Q: What does DFT (PBEsol) give for the band of the Si-O stretch of OH bonded to Si (mixed with the motion of the slab's own bonds; 2 modes per cell) at the reacting site after the step O-HfCl3* + tBuOH → O-HfCl2(OtBu)* + HCl (earlier: HfCl4 binds at O-H and loses Cl as HCl) on α-cristobalite SiO2(101) with a single-silanol density of 4.9 nm⁻² (in-plane cell area of 1.6 nm²) (remark: the product may have lower forms)?
A: The mean bond distance of the stretching bonds is 1.621 Å.

Task: estimate the DFT (PBEsol) result for the band of the antisymmetric Si-N stretch of NH bonded to two Si (3 modes per cell) at the reacting site before the step N-H* + HfI4 → N-HfI3* + HI on (0001)-oriented β-Si3N4 with 6.0 NH2 and 6.0 NH surface species per nm² (in-plane cell area of 1.5 nm²).
Answer: mean bond distance of the stretching bonds 1.718 Å